{"compound": "clean W(110) surface", "system": "reaction HfCpCl3 → Hf(C5H5)Cl2* + Cl* (HfCpCl3 = trichloro(cyclopentadienyl)hafnium) at a full inhibitor layer of butanethiol (bound by BuSH → C4H9* + S* + ½ H2; 2.7 per nm²), 1.48 nm² surface unit cell", "method": "r2SCAN+rVV10", "remark": "not checked against measurements; the inhibitors move aside, over an unknown barrier", "energy change of reaction from isolated reactants to adsorbed products [eV]": 0.20}
{"compound": "Si(001)-(2×1):Cl surface, apart from the reacting sites", "system": "reaction SiCl2(g) → SiCl2* (addition to dangling bonds; the Si atom bridges the two sites) at the two atoms of one dimer (bare Si and bare Si), surface cell area 2.36 nm²", "method": "HSE06-D3(BJ)//r2SCAN+rVV10 with a ωB97M-V cluster correction", "remark": "not checked against measurements", "reaction energy relative to the separated reactants [eV]": -2.26}